Within LAK on r²SCAN geometries, an O atom (bonded to 2 In and 2 Ga; 2.91 Å from the defect) at interstitial H (charge +1; as a hydroxyl; nearest metals Ga at 2.4 Å, Zn at 2.4 Å, Zn at 2.7 Å, In at 3.0 Å and In at 3.2 Å) in amorphous indium gallium zinc oxide with an atomic ratio of In:Ga:Zn = 3:1:1 (remark: such values missed their lab check; a learned potential made the glass) is found to have a ¹⁷O QCC (C_Q) of 2.52 MHz.